Hf$_{2}$PtAl$_{2}$ (P4/mbm), substitutional Zn on the Al site, 1 in 16 by r2SCAN meta-GGA → electronic density of states near the Fermi level (within about 0.4 eV) 0.379 states/eV per atom
GaAl2P2Sb (Cm), neutral P-on-Sb antisite, 54-atom cell by r2SCAN meta-GGA → average nearest-neighbor outward relaxation at the defect site -0.182 Å, largest displacement magnitude among host-lattice atoms 0.190 Å
RuIr (Pmma), (001) surface, 18.8 Å film by r2SCAN meta-GGA → electron work function 5.34 eV
LaCuGa$_{3}$ (I4mm), (100) face, 6.4 Å film by DFT-LDA (remark: doubtful) → electronic density of states near the Fermi level (within about 0.2 eV) 0.509 states/eV per atom
Nb$_{5}$Se$_{4}$ (I4/m), substitutional Y on the Nb site (7-fold site), 1 in 15 by HSE06 hybrid DFT → electronic density of states near the Fermi level (within about 0.4 eV) 0.391 states/eV per atom
SnPt$_{2}$S$_{6}$ (C2/m) by r²SCAN+D3(BJ) → CBM effective mass 0.62 m_0
IrGaGe$_{2}$ (Cmcm), (110) face, 3.6 Å film by HSE06 hybrid DFT (remark: doubtful) → electronic density of states near the Fermi level (within about 0.2 eV) 0.249 states/eV per atom
2H-WTe2 (P63/mmc), Ti substituting for W, 25% Ti by r2SCAN meta-GGA → calculated energy gap between occupied and unoccupied states 0.000 eV
ScRu$_{2}$RhGa$_{4}$ (R-3m) by HSE06 hybrid DFT → electronic density of states near the Fermi level (within about 0.4 eV) 0.246 states/eV per atom
EuCdSn (P6$_{3}$mc), (10-10) face, 4.2 Å film by LDA+U+SOC (remark: doubtful: it includes the strain energy of another functional's geometry) → specific surface energy 1.07 J/m2
Ta2VFe3 (R-3m), Zr substituting for V, 1 in 4 by PBEsol+DMFT → maximum long-time d-shell magnetic moment in the paramagnetic phase 0.714 μ_B, largest instantaneous d-shell moment m$_{inst}$ 1.939 μ_B
Y$_{2}$Sb, slab model of the (001) surface, about 8 Å thick, with Er for the outermost Y by DFT (PBEsol) → electronic density of states near the Fermi level (within about 0.2 eV) 3.281 states/eV per atom, spin polarization around the Fermi energy -88.22 %, maximum local spin moment 2.355 μ_B
fluorite-type PtSn2 (Fm-3m), Ru substituting for Pt, 1 in 8 by r2SCAN meta-GGA (remark: doubtful) → substitutional energy 0.73 eV
Na$_{2}$Mn$_{3}$Cl$_{8}$ (R-3m), substitutional I on the Cl site (3-fold site), 1 in 16 by r2SCAN meta-GGA → total magnetic moment per cell 30 μ_B, maximum local spin moment 4.542 μ_B
Cs$_{2}$MgSi (Cmcm) by r2SCAN meta-GGA → Voigt–Reuss–Hill shear modulus 5.50 GPa, aggregate Young's modulus Y (VRH) 14.49 GPa, Poisson's ratio (Hill) 0.318, longitudinal acoustic velocity (polycrystalline average) 2.571 km s⁻¹, polycrystalline shear wave velocity 1.328 km s⁻¹, Θ$_{D}$ (elastic) 127.0 K
V7Ru5 (Cmmm) by DFT (PBEsol) → atomic volume 13.0 Å3/atom
TaNbNi$_{2}$Al$_{4}$ (Cm), (010) face, 5.6 Å film by r²SCAN+rVV10 → electronic density of states near the Fermi level (within about 0.2 eV) 0.735 states/eV per atom
Y$_{3}$Ni$_{2}$CuAl$_{3}$, slab model of the (10-10) surface, about 12 Å thick (on the ordered crystal's own axes), with Er for the outermost Y by DFT (PBEsol) → avg. NN distance r$_{NN}$ 2.627 Å, thickness d from the bottommost to the topmost atom 10.82 Å, nearest-neighbour separation between a substitutional atom and the host film 2.834 Å
Ti$_{2}$SiGe (Pmmm), neutral Si antisite on the Ge site, 32-atom cell by r2SCAN meta-GGA → electronic density of states near the Fermi level (within about 0.4 eV) 0.570 states/eV per atom
Sr$_{4}$Cu$_{2}$Al$_{3}$ (C2/m) by r2SCAN meta-GGA → a-axis length 16.95 Å, b-axis lattice constant 4.042 Å, c-axis lattice parameter 7.856 Å, calculated density 3.639 g/cm^3, avg. NN distance r$_{NN}$ 2.849 Å, lattice parameter β (conventional cell) 108.8 degrees
TaNb$_{2}$C$_{3}$ (P4/nmm), (100) face, 4.7 Å film by r2SCAN meta-GGA → electron work function 4.01 eV
IrSbP (P2$_{1}$/c) by HSE06 hybrid DFT → calculated E$_{g}$ (direct) 1.468 eV
MgLa$_{3}$In$_{12}$ (P4/mmm), neutral Mg antisite on the In site (site 2 of 5), 32-atom cell, from the pure elements by HSE06 hybrid DFT (remark: doubtful: it includes the strain energy of another functional's geometry) → formation enthalpy -0.10 eV
HgSnBi$_{2}$ (Fm-3m), (110) face, 5.4 Å film by r2SCAN meta-GGA → avg. NN distance r$_{NN}$ 3.141 Å, film thickness measured between the outermost atomic centers 3.707 Å, min. internuclear distance 3.059 Å